{"formula": "ZrFeAl4", "sg": "Cmme", "xc": "r²SCAN", "energy of formation [eV/atom]": -0.41}
{"formula": "TaVSbTe6", "sg": "No. 2", "xc": "r2SCAN+rVV10", "energy of formation [eV/atom]": -0.32}
{"formula": "Ca3Mg2As2S2", "sg": "No. 12", "xc": "r²SCAN", "energy of formation [eV/atom]": -1.59}
{"formula": "Zn2Co3AlS8", "sg": "No. 215", "xc": "r²SCAN", "energy of formation [eV/atom]": -0.78}
{"formula": "Bi2PtO6", "sg": "No. 149", "xc": "r2SCAN+rVV10", "energy of formation [eV/atom]": -1.00}
{"formula": "Y2MgSnO6", "sg": "P21/c", "case": "no spin", "xc": "r2SCAN+U+rVV10", "energy of formation [eV/atom]": -3.21}
{"formula": "NiIn4C2", "sg": "P-3", "case": "no spin", "xc": "r²SCAN", "energy of formation [eV/atom]": -0.05}
{"formula": "Ti4MnGa3", "sg": "No. 123", "xc": "r²SCAN", "energy of formation [eV/atom]": -0.42}
{"formula": "BiSb", "sg": "R-3m", "xc": "r2SCAN+D4", "energy of formation [eV/atom]": 0.03}
{"formula": "ScTi3Co3Pd9", "sg": "No. 164", "xc": "r²SCAN", "energy of formation [eV/atom]": -0.55}
{"formula": "InWN3", "sg": "P21", "xc": "r²SCAN", "energy of formation [eV/atom]": -0.15}
{"formula": "Hf2NbFe", "sg": "No. 38", "xc": "r²SCAN", "energy of formation [eV/atom]": -0.03}
{"formula": "AlTaWO7", "sg": "No. 2", "xc": "r2SCAN+rVV10", "energy of formation [eV/atom]": -2.86}
{"formula": "Fe3H", "sg": "No. 139", "xc": "r²SCAN", "energy of formation [eV/atom]": 0.03}
{"formula": "Sr3TaO5", "sg": "No. 4", "xc": "r²SCAN", "energy of formation [eV/atom]": -3.08}
{"formula": "MnCu4C2S2", "sg": "No. 2", "xc": "r2SCAN+rVV10", "energy of formation [eV/atom]": -0.23}
{"formula": "La2CoAs4", "sg": "Pm", "xc": "r²SCAN", "energy of formation [eV/atom]": -1.00}
{"formula": "La2MgGeO6", "sg": "No. 2", "xc": "r²SCAN", "energy of formation [eV/atom]": -3.08}
{"formula": "PtAl4Ge5", "sg": "C2/m", "xc": "r²SCAN", "energy of formation [eV/atom]": -0.30}
{"formula": "LiPb4MnTa5S11", "sg": "No. 160", "xc": "r2SCAN+rVV10", "energy of formation [eV/atom]": -1.09}
{"formula": "Os2HfSi", "sg": "No. 225", "xc": "r²SCAN", "energy of formation [eV/atom]": -0.52}
{"formula": "Cu2Ga2TaSe5", "sg": "No. 1", "xc": "r2SCAN+rVV10", "energy of formation [eV/atom]": -0.57}
{"formula": "Fe3ScO6", "sg": "No. 15", "xc": "HSE06", "energy of formation [eV/atom]": -2.20}
{"formula": "PdTaBO6", "sg": "No. 2", "xc": "r²SCAN", "energy of formation [eV/atom]": -2.06}